Computed values

[r²SCAN] LaPdAu₂ (Cmcm), Mössbauer signal from 197Au nuclei: quadrupole splitting (Au) = -0.66 mm/s, field gradient Vzz (Au) = -5.49 ×10²¹ V/m², field gradient's asymmetry (Au) = 0.95
[r²SCAN] Hf₂ZrIr₂CuAl₃ (Amm2), Mössbauer signal from 193Ir nuclei: quadrupole splitting (Ir) = 6.59 mm/s, field gradient Vzz (Ir) = 42.7 ×10²¹ V/m², field gradient's asymmetry (Ir) = 0.03
[r²SCAN] Sr₈ZnSn₂ (C2/m), Mössbauer signal from 119Sn nuclei: quadrupole splitting (Sn) = 0.45 mm/s, field gradient Vzz (Sn) = 4.77 ×10²¹ V/m²
[r²SCAN] Ba₆IrAu₂ (Pnnm), Mössbauer signal from 197Au nuclei: quadrupole splitting (Au) = 0.59 mm/s, field gradient Vzz (Au) = 5.58 ×10²¹ V/m², field gradient's asymmetry (Au) = 0.02
[r²SCAN] La2Pd3AuSn2 (P3m1), 197Au Mössbauer spectrum: quadrupole splitting (Au) = -0.24 mm/s, field gradient Vzz (Au) = -2.27 ×10²¹ V/m², field gradient's asymmetry (Au) = 0.00
[r²SCAN] Ti4IrIn (C2/m), 193Ir Mössbauer spectrum: quadrupole splitting (Ir) = -2.64 mm/s, field gradient Vzz (Ir) = -16.7 ×10²¹ V/m², field gradient's asymmetry (Ir) = 0.38
[r²SCAN] La₂Pt₃AuGa₄ (P4̄m2), Mössbauer signal from 197Au nuclei: quadrupole splitting (Au) = 0.72 mm/s, field gradient Vzz (Au) = 6.82 ×10²¹ V/m², field gradient's asymmetry (Au) = 0.00
[r2SCAN+rVV10] Au₂(SeO₃)₂(SeO₄) (Cmc2₁), Mössbauer signal from 197Au nuclei: quadrupole splitting (Au) = -0.41 mm/s, field gradient Vzz (Au) = -3.78 ×10²¹ V/m², field gradient's asymmetry (Au) = 0.38
[r²SCAN] TaFeIrAl (F4̄3m), Mössbauer signal from 193Ir nuclei: quadrupole splitting (Ir) = -0.19 mm/s, field gradient Vzz (Ir) = -1.25 ×10²¹ V/m², field gradient's asymmetry (Ir) = 0.00
[r2SCAN+rVV10] La₃IrNSe (P2₁/m), Mössbauer signal from 193Ir nuclei: quadrupole splitting (Ir) = -2.84 mm/s, field gradient Vzz (Ir) = -18.3 ×10²¹ V/m², field gradient's asymmetry (Ir) = 0.19
[r²SCAN] LaAuAl (P6̄m2), Mössbauer signal from 197Au nuclei: quadrupole splitting (Au) = 5.86 mm/s, field gradient Vzz (Au) = 55.2 ×10²¹ V/m², field gradient's asymmetry (Au) = 0.00
[r²SCAN] ZrRhIr (P6₃/mmc), Mössbauer signal from 193Ir nuclei: quadrupole splitting (Ir) = -1.32 mm/s, field gradient Vzz (Ir) = -8.53 ×10²¹ V/m², field gradient's asymmetry (Ir) = 0.00
[r²SCAN] Ag6AuBi (P-6m2), 197Au Mössbauer spectrum: quadrupole splitting (Au) = -0.55 mm/s, field gradient Vzz (Au) = -5.15 ×10²¹ V/m², field gradient's asymmetry (Au) = 0.00
[r²SCAN] Mn₂CoIr (I4̄m2), Mössbauer signal from 193Ir nuclei: quadrupole splitting (Ir) = 0.80 mm/s, field gradient Vzz (Ir) = 5.19 ×10²¹ V/m², field gradient's asymmetry (Ir) = 0.00
[r²SCAN] LaMg₄Ir (Pmma), Mössbauer signal from 193Ir nuclei: quadrupole splitting (Ir) = 3.59 mm/s, field gradient Vzz (Ir) = 22.5 ×10²¹ V/m², field gradient's asymmetry (Ir) = 0.46
[r2SCAN+rVV10] La₇AuBr₁₂ (P1̄), Mössbauer signal from 197Au nuclei: quadrupole splitting (Au) = 2.59 mm/s, field gradient Vzz (Au) = 24.4 ×10²¹ V/m², field gradient's asymmetry (Au) = 0.11
[r²SCAN] SrFe₂IrO₆(O₂) (P1̄), Mössbauer signal from 193Ir nuclei: quadrupole splitting (Ir) = -2.15 mm/s, field gradient Vzz (Ir) = -13.5 ×10²¹ V/m², field gradient's asymmetry (Ir) = 0.44
[r²SCAN] La₂IrSi (P2₁/m), Mössbauer signal from 193Ir nuclei: quadrupole splitting (Ir) = -7.08 mm/s, field gradient Vzz (Ir) = -44.2 ×10²¹ V/m², field gradient's asymmetry (Ir) = 0.49
[r²SCAN] NbWIr₂ (P4/mmm), Mössbauer signal from 193Ir nuclei: quadrupole splitting (Ir) = 0.20 mm/s, field gradient Vzz (Ir) = 1.31 ×10²¹ V/m², field gradient's asymmetry (Ir) = 0.18
[r2SCAN+rVV10] PbSnSe2 (P4/mmm), 119Sn Mössbauer spectrum: quadrupole splitting (Sn) = 0.00 mm/s, field gradient Vzz (Sn) = -0.042 ×10²¹ V/m²
[r²SCAN] Fe₄Rh₃Ir (Pmmm), Mössbauer signal from 193Ir nuclei: quadrupole splitting (Ir) = -0.18 mm/s, field gradient Vzz (Ir) = -1.04 ×10²¹ V/m², field gradient's asymmetry (Ir) = 0.95
[r²SCAN] Ca₂Pd₃Au (R3̄m), Mössbauer signal from 197Au nuclei: quadrupole splitting (Au) = -3.27 mm/s, field gradient Vzz (Au) = -30.8 ×10²¹ V/m², field gradient's asymmetry (Au) = 0.00
[r²SCAN] Sr₃Au₂Ge₂ (C2/m), Mössbauer signal from 197Au nuclei: quadrupole splitting (Au) = 5.02 mm/s, field gradient Vzz (Au) = 45.5 ×10²¹ V/m², field gradient's asymmetry (Au) = 0.50
[r²SCAN] V2Ru5Ir (Cm), 193Ir Mössbauer spectrum: quadrupole splitting (Ir) = 0.54 mm/s, field gradient Vzz (Ir) = 3.43 ×10²¹ V/m², field gradient's asymmetry (Ir) = 0.30
[r²SCAN] Ca2Pt3AuGa4 (P-4m2), 197Au Mössbauer spectrum: quadrupole splitting (Au) = 1.77 mm/s, field gradient Vzz (Au) = 16.7 ×10²¹ V/m², field gradient's asymmetry (Au) = 0.00
[r²SCAN] CuNiAuO4 (Imma), 197Au Mössbauer spectrum: quadrupole splitting (Au) = 0.71 mm/s, field gradient Vzz (Au) = 5.82 ×10²¹ V/m², field gradient's asymmetry (Au) = 0.96
[r2SCAN+rVV10] AuSbSe3 (C2/m), 197Au Mössbauer spectrum: quadrupole splitting (Au) = 1.63 mm/s, field gradient Vzz (Au) = 15.1 ×10²¹ V/m², field gradient's asymmetry (Au) = 0.33
[r²SCAN] Au2TiIn (Fm-3m), 197Au Mössbauer spectrum: quadrupole splitting (Au) = -0.09 mm/s, field gradient Vzz (Au) = -0.81 ×10²¹ V/m², field gradient's asymmetry (Au) = 0.00
[r2SCAN+rVV10] LiTl₂AuTe₂ (Ibam), Mössbauer signal from 197Au nuclei: quadrupole splitting (Au) = -0.31 mm/s, field gradient Vzz (Au) = -2.87 ×10²¹ V/m², field gradient's asymmetry (Au) = 0.41
[r²SCAN] Y₂Ni₂Au (Cmmm), Mössbauer signal from 197Au nuclei: quadrupole splitting (Au) = -3.26 mm/s, field gradient Vzz (Au) = -30.6 ×10²¹ V/m², field gradient's asymmetry (Au) = 0.19
[r²SCAN] AgIrCl₂F₄ (C2/m), Mössbauer signal from 193Ir nuclei: quadrupole splitting (Ir) = -3.77 mm/s, field gradient Vzz (Ir) = -23.5 ×10²¹ V/m², field gradient's asymmetry (Ir) = 0.48
[r²SCAN] La₂Au₂Zn (P4/mbm), Mössbauer signal from 197Au nuclei: quadrupole splitting (Au) = 2.36 mm/s, field gradient Vzz (Au) = 22.2 ×10²¹ V/m², field gradient's asymmetry (Au) = 0.17